Formula & Space group & Theory & Result \\
\hline
Y2AgGa & Fm-3m & r²SCAN & elastic constant C11 114 GPa; elastic constant C12 51.9 GPa; elastic constant C44 39.6 GPa \\
NdPdSn & Pnma & r²SCAN & elastic constant C11 132 GPa; elastic constant C12 51.7 GPa; elastic constant C13 63.4 GPa; elastic constant C22 148 GPa; elastic constant C23 87.2 GPa; elastic constant C33 137 GPa \\
C11H8Cl2N2OS & P-1, no. 2 & r2SCAN+rVV10 & elastic constant C45 0.5 GPa; elastic constant C46 0.3 GPa; elastic constant C56 1.5 GPa \\
Ba2YFeO5 & P2_1/c, no. 14 & r2SCAN+U & elastic constant C44 51.0 GPa; elastic constant C55 35.0 GPa; elastic constant C66 41.5 GPa; elastic constant C15 30.0 GPa; elastic constant C25 8.4 GPa; elastic constant C35 11.1 GPa \\